First-principles data

Within DD-PBE0 on HSE06 geometries, a defect pair of a Be substitutional on Ga and H at an interstitial site (Be_Ga–H_i) in beta-Ga2O3 (charge +1, spin 1/2, on the Ga site with 4 O at a mean 1.84 Å, about C1 symmetry, nucleus: Ga with 4 O at 1.81 to 1.93 Å, 1.93 Å from the atom with the most spin) (remark: the isotropic part lacks core polarization) is found to have a ⁶⁹Ga isotropic hyperfine coupling of -66.3 MHz and an axial hyperfine coupling constant b of ⁶⁹Ga (with A∥ = a + 2b) of -1.20 MHz.
A defect pair of a B substitutional on Ga and a F substitutional on N (B_Ga–F_N) in hexagonal GaN (charge +1, spin 1/2, about C1 symmetry, nucleus: Ga with 4 N at 1.93 to 1.96 Å, 3.15 Å from the atom with the most spin) was studied in PBEsol on HSE06 geometries (remark: this charge is never the stable one; the isotropic part lacks core polarization), where its ⁶⁹Ga isotropic hyperfine coupling equals 98.9 MHz and its axial hyperfine coupling constant b of ⁶⁹Ga (with A∥ = a + 2b) equals 3.08 MHz.